DFT results

| compound | system | method | remark | surface energy (mean of both faces, relative to the crystal and free H2O at 0 K) [J/m2] | energy change from the bare film (per H2O taken up, negative if favorable) [eV] |
|---|---|---|---|---|---|
| a free-standing (010) film of 6 cation layers cut from polar orthorhombic (Pca21) HfO2 | polar axis c, with 4 H2O taken up on each face per 26 Å² cell | HSE06 on r²SCAN+rVV10 geometries | the same calculation in r2SCAN+rVV10 missed its lab check | -0.7 | -1.070 |